compound & space group & case & functional & remark & result \\
\hline
Sn3SiC & Ima2 & at 4 GPa & DFT (LDA) & doubtful & average DOS within approximately ±0.2 eV of the Fermi level 0.292 states/eV per atom \\
WSnSeS3 & - & sheet, on the lattice of WReSeS3 & DFT (LDA) & - & average DOS within approximately ±0.2 eV of the Fermi level 0.452 states/eV per atom \\
orthorhombic Mn-Pt-Al compound MnPt₂Al & Cmmm & - & EV93 & not the ground state & average DOS within approximately ±0.2 eV of the Fermi level 0.330 states/eV per atom; mean carrier speed at the Fermi energy 5.648 10⁵ m/s; spin polarization near the Fermi level 1.33 %; maximum spin magnetic moment on a single atom 3.776 μ_B \\
BaRu2Ge2 & Fddd & +3% biaxial strain in the (010) plane & vdW-DF-cx & - & average DOS within approximately ±0.2 eV of the Fermi level 0.298 states/eV per atom \\
Cd2InVAs4 & I-4 & - & DFT (PBEsol) & - & average DOS within approximately ±0.2 eV of the Fermi level 0.189 states/eV per atom; modulus of rigidity (Hill average) 11.99 GPa; E_Hill 33.71 GPa; elastic stiffness coefficient c11 74.39 GPa; elastic stiffness coefficient c12 55.76 GPa; elastic stiffness coefficient c13 52.47 GPa \\
tetragonal V-Rh compound VRh₈ & I4/mmm & pressurized to 3 GPa & r2SCAN+SOC & - & average DOS within approximately ±0.2 eV of the Fermi level 1.010 states/eV per atom \\
La4GeSi3 & Pmm2 & - & r2SCAN+SOC & - & average DOS within approximately ±0.2 eV of the Fermi level 0.853 states/eV per atom \\
cubic Mo₂CoGe (molybdenum cobalt germanide) & F4̄3m & using the Fe₂CoGe cell parameters & DFT (LDA) & - & average DOS within approximately ±0.2 eV of the Fermi level 0.847 states/eV per atom; mean carrier speed at the Fermi energy 2.664 10⁵ m/s; maximum spin magnetic moment on a single atom 0.000 μ_B \\
hexagonal Ni₃Sb (nickel antimonide) & P6₃/mmc & - & DFT (PBEsol) & - & average DOS within approximately ±0.2 eV of the Fermi level 0.756 states/eV per atom; modulus of rigidity (Hill average) 64.91 GPa; E_Hill 175.1 GPa; elastic stiffness coefficient c11 287.3 GPa; elastic stiffness coefficient c12 142.9 GPa; elastic stiffness coefficient c13 143.5 GPa \\
monoclinic Mo₂ReSSe₅ & Cm & pressurized to 2 GPa & r2SCAN+D3(BJ) & - & average DOS within approximately ±0.2 eV of the Fermi level 0.465 states/eV per atom \\
orthorhombic Mg₂AlSi₂ (magnesium aluminum silicide) & Immm & uniaxial strain ∥ [010]: -1.6% & hybrid DFT (HSE06) & - & average DOS within approximately ±0.2 eV of the Fermi level 0.285 states/eV per atom; energy relative to the unstrained structure 2.261 meV per atom; uniaxial stress σ (positive in tension) -2.681 GPa \\
Ag8Fe & I4/mmm & - & HSE12 & not the ground state & average DOS within approximately ±0.2 eV of the Fermi level 0.268 states/eV per atom; spin polarization near the Fermi level -9.05 %; maximum spin magnetic moment on a single atom 3.798 μ_B \\
cubic Ti-Os-Fe-Al compound TiOsFeAl & F4̄3m & +3.6% (001) biaxial strain, out-of-plane dimension fixed & hybrid DFT (HSE06) & - & average DOS within approximately ±0.2 eV of the Fermi level 0.265 states/eV per atom; spin polarization near the Fermi level 54.96 %; maximum spin magnetic moment on a single atom 3.209 μ_B \\
trigonal In-Ag-Au-Sn compound In₂AgAu₃Sn₃ & P3m1 & - & vdW-DF2 & doubtful & average DOS within approximately ±0.2 eV of the Fermi level 0.317 states/eV per atom \\
orthorhombic Si₂C₃ & Imma & biaxial ε_∥ = +2.4%, (010) plane & r2SCAN+D3(BJ)-ATM & doubtful: the k-mesh, or the interpolation on it, may be too coarse & average DOS within approximately ±0.2 eV of the Fermi level 0.214 states/eV per atom \\
hexagonal InSnSb (indium tin antimonide) & P6₃mc & - & DFT (LDA) & - & average DOS within approximately ±0.2 eV of the Fermi level 0.404 states/eV per atom \\